Calculated properties

Within r2SCAN, Zn2InGa9 (P6/mmm) is found to have an interband ε2 (3 eV) of 8.6 and an interband ε2 (5 eV) of 1.8.

Ir2HfAl (P4/mmm) was studied in r2SCAN, where its interband ε2 (0.5 eV) equals 12, its interband ε2 (0.75 eV) equals 11, its interband ε2 (1 eV) equals 7.1, its interband ε2 (1.25 eV) equals 7.0, its interband ε2 (1.5 eV) equals 8.8 and its interband ε2 (2 eV) equals 13.

YPdTl (P-62m) was studied in r2SCAN, where its interband ε2 (0.5 eV) equals 30, its interband ε2 (0.75 eV) equals 30, its interband ε2 (1 eV) equals 37, its interband ε2 (1.25 eV) equals 25, its interband ε2 (1.5 eV) equals 23 and its interband ε2 (2 eV) equals 20.

Within r2SCAN, Sc3Ni4B4C3 (I4/mmm) is found to have an interband ε2 (3 eV) of 12 and an interband ε2 (5 eV) of 7.8.

CaLaAu3 (Cmcm) was studied in r2SCAN, where its interband ε2 (3 eV) equals 5.3 and its interband ε2 (5 eV) equals 6.2.

Within r2SCAN, Hf5Zr2Co2Pd (P4/mbm) is found to have an interband ε2 (3 eV) of 15 and an interband ε2 (5 eV) of 9.9.

Within r2SCAN, Ir2PtZn6 (P6/mmm) is found to have an interband ε2 (0.5 eV) of 58, an interband ε2 (0.75 eV) of 33, an interband ε2 (1 eV) of 27, an interband ε2 (1.25 eV) of 25, an interband ε2 (1.5 eV) of 18 and an interband ε2 (2 eV) of 12.

Within r2SCAN, Y2Ir5InGa2 (P4/mbm) is found to have an interband ε2 (0.5 eV) of 47, an interband ε2 (0.75 eV) of 50, an interband ε2 (1 eV) of 38, an interband ε2 (1.25 eV) of 33, an interband ε2 (1.5 eV) of 23 and an interband ε2 (2 eV) of 16.

Ba4Pd3 (R-3m) was studied in r2SCAN, where its interband ε2 (0.5 eV) equals 27, its interband ε2 (0.75 eV) equals 22, its interband ε2 (1 eV) equals 22, its interband ε2 (1.25 eV) equals 20, its interband ε2 (1.5 eV) equals 16 and its interband ε2 (2 eV) equals 13.

Mg5PdPt4 (P4/mmm) was studied in r2SCAN, where its interband ε2 (3 eV) equals 9.2 and its interband ε2 (5 eV) equals 4.7.

SrAu2BiSb (P2_1/m) was studied in r2SCAN+rVV10, where its interband ε2 (3 eV) equals 18 and its interband ε2 (5 eV) equals 6.5.

MgZr2In5 (Pbam) was studied in r2SCAN, where its interband ε2 (3 eV) equals 15 and its interband ε2 (5 eV) equals 12.